Calculated properties

crystal, space group, method, result
weberite-type Ag2NiInF7, -, r2SCAN+U, electron density-of-states effective mass 0.50 m_e; Nc at room temperature 8.9e+18 cm^-3; energy offset of the next same-spin conduction band 2.43 eV; mh* 32 m_e; mdh* 26 m_e; effective density of states in the valence band at room temperature 3.3e+21 cm^-3
K6Zn3F14, "P3, #143", r2SCAN, cell volume per atom 17.6 Å³ per atom